{"formula": "gas-phase ligand exchange Ni(CH2CHCH2)Cp + AlCl3 → Ni(CH2CHCH2)Cl + AlCpCl2", "xc": "transition-state theory with Eckart tunneling on PBE0-D3(BJ)//ωB97X-D3(BJ)", "remark": "not checked against measurements; in ωB97M-V at 300 °C it's limited by the products' separation, so only an upper bound; overstated, as the saddle lies below the reactants", "log10 of the rate constant in cm³ molecule⁻¹ s⁻¹ (100 °C, high-pressure limit)": -20.2, "log10 of the rate constant in cm³ molecule⁻¹ s⁻¹ (200 °C, high-pressure limit)": -17.6, "log10 of the rate constant in cm³ molecule⁻¹ s⁻¹ (300 °C, high-pressure limit)": -15.8, "log10 of the rate constant in cm³ molecule⁻¹ s⁻¹ (400 °C, high-pressure limit)": -14.6}